Mg2Zn3CdO6 (space group Cm) was studied in SevenNet-0 (machine-learned potential), where its shear modulus (VRH average) equals 36.86 GPa, its polycrystalline Young's modulus (Hill) equals 100.2 GPa, its max. Γ phonon freq. (computed cell) equals 559.5 cm^-1, its formation energy referenced to the Cm phases of MgZn2O3 and MgCd2O3 equals 11.86 meV per atom, its Poisson's ratio (Voigt–Reuss–Hill average) equals 0.358 and its vL (polycrystal) equals 5.897 km s⁻¹.
Within MACE-MPA-0 (machine-learned potential), In5GaAsN5 (space group Cm) is found to have a shear modulus (VRH average) of 39.31 GPa, a polycrystalline Young's modulus (Hill) of 104.3 GPa, a max. Γ phonon freq. (computed cell) of 522.2 cm^-1, a formation energy referenced to the Cm phases of In5GaAs6 and In5GaN6 of 95.86 meV per atom, a Poisson's ratio (Voigt–Reuss–Hill average) of 0.327 and an empirically estimated Vickers hardness of 5.935 GPa.